Ni grown on Ni(111) by thermal ALD with NiCp2 as the precursor and HI then H2 as sequential co-reactants (doses: 10 Pa for 2 s then 100 Pa for 10 s then 100 Pa for 10 s, with 5 s purges) was studied in a mean-field microkinetic model on optB88-vdW//rev-vdW-DF2 (worse than guessing on published processes) (remark: this model missed its lab check; the model has no sink for the precursor's carbon, so any that stays limits growth; self-limited growth), where its net Ni growth per cycle (300 °C) equals 0.97 atoms/nm².